DFT results

Within r2SCAN+rVV10, a surface Si atom (bonded to Cl and 3 Si; 1.9 Å below the adsorbate-free surface's top heavy atom) beside reacted Zr(NMe2)4 (split into C6H18ClN3Zr (with Cl from the slab, with no bond to the surface) and C2H6N (on Si)) on Si(100)-(2×1), with one Cl on each dimer atom (coverage 0.85 per nm²) (remark: other products may be lower) is found to have a bond length Si-Cl of 2.07 Å, a shortest bond length Si-Si of 2.34 Å and a longest bond length Si-Si of 2.44 Å.